Calculated properties

## W/o-Hf0.5Zr0.5O2/W stack in short circuit ((001)-oriented Pca2_1 film, (110)-oriented metal), 8 cation planes thick, ordered alloy, bcc W strained to fit the film, abrupt single-domain model, polarization counted from cubic fluorite, with Ru in place of the metal of the electrode's first plane at its top interface, polarized away from the top interface, at the interface that the polarization points away from
r2SCAN+rVV10 results
remark: not checked against measurements
number of contacts per unit area between film Zr and electrode Ru atoms: 10.1 per nm²
shortest distance from a film zirconium atom to an electrode ruthenium atom: 2.92 Å
mean contact distance between the film's zirconium and the electrode's ruthenium atoms: 3.29 Å